First-principles data

| Formula | Symmetry | System | Theory | Result | experiment |
|---|---|---|---|---|---|
| iron tetraphosphide | C222_1 | - | r²SCAN | calculated density 4.24 g cm⁻³; energy relative to competing phases 27 meV/atom; cohesive energy Ec 3.97 eV/atom | density = 4.22 g/cm³ (orthorhombic high-pressure (p), 298 K, X-ray density) |
| gold indium selenide (AuInSe2) | R-3m | - | r2SCAN+rVV10 | calculated density 7.20 g cm⁻³; energy relative to competing phases 62 meV/atom; cohesive energy Ec 3.32 eV/atom | - |
| thorium zirconium nitride (ThZr3N) | P2_1 | NM calculation | r²SCAN | calculated density 8.06 g cm⁻³; cohesive energy Ec 6.30 eV/atom; electronic density of states at the Fermi level N(EF) 0.692 per eV per atom | - |
| B1 Li2 Na1 O3 | Pmmn | - | r²SCAN | calculated density 2.27 g cm⁻³; energy relative to competing phases 21 meV/atom; cohesive energy Ec 5.03 eV/atom | B1 Li2 Na1 O3 (P21/c): density = 2.28 g/cm³ (single crystal, directly measured density) |
| potassium indium selenide (KInSe2) | I-42d | - | r2SCAN+rVV10 | calculated density 4.11 g cm⁻³; energy relative to competing phases 52 meV/atom; cohesive energy Ec 3.30 eV/atom | - |
| La6CoPb2 | Fm-3m | - | r²SCAN | calculated density 7.63 g cm⁻³; energy relative to competing phases 7 meV/atom; cohesive energy Ec 4.25 eV/atom; electronic density of states at the Fermi level N(EF) 0.60 per eV per atom | - |
| CoNi2Bi2S2 | C2/m | - | r²SCAN | calculated density 8.54 g cm⁻³; energy relative to competing phases 49 meV/atom; cohesive energy Ec 3.76 eV/atom; electronic density of states at the Fermi level N(EF) 0.29 per eV per atom | - |
| double perovskite Ba2CaTeO6 | - | - | r²SCAN | calculated density 6.01 g cm⁻³; energy relative to competing phases -93 meV/atom; cohesive energy Ec 5.18 eV/atom | density = 6.04 g/cm³ (perovskite-type, X-ray density) |